Cohesive energy, by material and method

P4O10 (R3c). Calculations give 5.07 eV/atom with r2SCAN. Measurements give 4.9512 eV per atom (hexagonal, 0 K).

brucite (Mg(OH)2). Calculations give 4.27 eV/atom with diffusion Monte Carlo, on the r²SCAN+rVV10 structure, 4.08 eV/atom with RPA, on the r²SCAN+rVV10 structure and 4.28 eV/atom with r2SCAN. Experiment gives 2005.9 kJ/mol, or 4.1579 eV per atom (298 K).

AlB2-type HfB2. Calculations give 7.53 eV/atom with r²SCAN+rVV10, 7.32 eV/atom with r2SCAN and 7.31 eV/atom with PBE. Measurements give 494 kcal/mol, or 7.14 eV per atom (derived from formation enthalpy at 298 K) and 7.24 eV per atom (hexagonal, atomization energy from thermochemical data at 298 K).

zinc-blende CdTe (F-43m). Calculations give 2.24 eV/atom with r2SCAN, 2.04 eV/atom with PBE and 2.43 eV/atom with r²SCAN+rVV10. In the lab it is 99 kcal/mol, or 2.15 eV per atom (ZnS type, atomization enthalpy at 298 K, thermochemical cycle), 2.08 eV per atom (β, 298 K), 94.6 kcal/mol, or 2.05 eV per atom (atomization energy per formula unit) and 97 kcal/mol, or 2.1 eV per atom.

alpha-quartz GeO2 (P3121). Calculations give 4.76 eV/atom with RPA, on the r²SCAN structure, 4.95 eV/atom with r2SCAN and 4.91 eV/atom with PBE. In the lab it is 4.9094 eV per atom (hexagonal, 0 K).

rutile MnF2 (P42/mnm). Calculations give 4.21 eV/atom with RPA, on the r²SCAN+U structure, 4.41 eV/atom with PBE and 4.55 eV/atom with r2SCAN. Experiment gives 294.8 kcal/mol, or 4.261 eV per atom, 294 kcal/mol, or 4.25 eV per atom (total bonding energy per mole of formula units) and 4.44 eV per atom (heats of formation).

hexagonal close-packed Zn. Calculations give 1.47 eV/atom with r2SCAN and 1.68 eV/atom with r²SCAN+rVV10. Measurements give 130.7 kJ/mol, or 1.355 eV per atom (enthalpy of atomization) and 130.5 kJ/mol, or 1.353 eV per atom (heat of sublimation).

brucite (Mg(OH)2) (P-3m1). Calculations give 4.18 eV/atom with PBE. Measurements give 2005.9 kJ/mol, or 4.1579 eV per atom (298.15 K, atomisation enthalpy at 298 K) and 2007 kJ/mol, or 4.16 eV per atom (standard enthalpy of atomisation).